First-principles data

We ran r²SCAN on an O atom (bonded to 3 Ga; 3.12 Å from the defect) at interstitial H (charge +1; as a hydroxyl; nearest metals Ga at 2.4 Å, In at 2.6 Å, In at 2.6 Å, In at 2.7 Å and In at 2.9 Å) in amorphous oxide of In and Ga in the atomic ratio 1:1 (remark: such values missed their lab check; a learned potential made the glass) and found that its ¹⁷O quadrupole coupling constant (C_Q) is 5.03 MHz and its electric-field-gradient (EFG) asymmetry η is 0.53.
We ran HSE06 on r2SCAN geometries on an O atom (bonded to 2 Ga and 1 Zn; 3.70 Å from the defect) at an O vacancy holding one H (charge +1; as H on metal; the missing O was bonded to 2 Ga and 1 Zn; nearest metals Ga at 1.9 Å, Ga at 1.9 Å, Zn at 2.3 Å, Zn at 3.6 Å and Zn at 3.7 Å) in In-Ga-Zn oxide (amorphous, 1:4:1 metal atomic ratio) (remark: such values missed their lab check; a learned potential made the glass) and found that its ¹⁷O quadrupole coupling constant (C_Q) is 5.83 MHz.
When an O atom (bonded to 2 In and 1 Zn; 3.99 Å from the defect) at an O vacancy (charge 0; the missing O was bonded to 3 In; nearest metals In at 1.6 Å, In at 1.7 Å, In at 2.0 Å and In at 3.8 Å) in amorphous In-Zn oxide (In:Zn = 5:1) is calculated with HSE06 on r2SCAN geometries (remark: such values missed their lab check; a learned potential made the glass), the ¹⁷O quadrupole coupling constant (C_Q) is 5.10 MHz.
When an O atom (bonded to 2 Ga and 1 Zn; 3.53 Å from the defect) at an O vacancy holding one H (charge -1; as H on metal; the missing O was bonded to 2 In and 2 Zn; nearest metals Zn at 1.8 Å, Zn at 1.9 Å, In at 2.4 Å, In at 3.1 Å and Zn at 3.5 Å) in In-Ga-Zn oxide (amorphous, 2:1:3 metal atomic ratio) is calculated with HSE06 on r2SCAN geometries (remark: such values missed their lab check; a learned potential made the glass; the structure isn't a minimum in HSE06; it may ionize in a larger cell; metals trap two of the electrons, and in HSE06 such forms are almost never as stable as charge +1), the ¹⁷O quadrupole coupling constant (C_Q) is -4.17 MHz.
We ran HSE06 on r2SCAN geometries on an O atom (bonded to 2 In and 2 Ga; 3.64 Å from the defect) at interstitial H (charge -1; as a hydroxyl; nearest metals Ga at 2.4 Å, In at 2.8 Å, Zn at 2.9 Å, Zn at 3.0 Å and Ga at 3.6 Å) in amorphous In-Ga-Zn oxide (In:Ga:Zn = 3:2:1) (remark: such values missed their lab check; a learned potential made the glass; it may ionize in a larger cell; metals trap two of the electrons, and in HSE06 such forms are almost never as stable as charge +1; includes a lasting rearrangement of the glass) and found that its ¹⁷O quadrupole coupling constant (C_Q) is 2.22 MHz.
We ran HSE06 on r2SCAN geometries on an O atom (bonded to 1 In and 2 Ga; 3.62 Å from the defect) at an O vacancy (charge 0; the missing O was bonded to 1 In and 2 Ga; nearest metals Ga at 1.6 Å, Ga at 1.6 Å, In at 2.3 Å, Ga at 3.5 Å and Ga at 3.8 Å) in In-Ga-Zn oxide (amorphous, 2:3:1 metal atomic ratio) (remark: such values missed their lab check; a learned potential made the glass) and found that its ¹⁷O quadrupole coupling constant (C_Q) is 5.04 MHz.
We ran r²SCAN on an O atom (bonded to 2 In and 1 Ga at 1.87 to 2.10 Å) in In-Ga-Zn oxide (amorphous, 1:2:1 metal atomic ratio) (quenched structure 5, no defects) (remark: such values missed their lab check; a learned potential made the glass) and found that its ¹⁷O quadrupole coupling constant (C_Q) is 5.60 MHz and its electric-field-gradient (EFG) asymmetry η is 0.24.
We ran r²SCAN on an O atom (bonded to 1 Ga and 2 Zn; 3.02 Å from the defect) at an O vacancy with one H 3.6 Å away (charge -1; as H on metal; the missing O was bonded to 3 In and 1 Ga; the metals nearest to the vacant site are Zn at 1.5 Å, Ga at 1.6 Å, In at 2.5 Å, Zn at 2.8 Å and Zn at 3.5 Å) in In-Ga-Zn oxide (amorphous, 3:1:2 metal atomic ratio) (remark: such values missed their lab check; a learned potential made the glass; it may ionize in a larger cell; metals trap two of the electrons, and in HSE06 such forms are almost never as stable as charge +1) and found that its ¹⁷O quadrupole coupling constant (C_Q) is 5.12 MHz and its electric-field-gradient (EFG) asymmetry η is 0.38.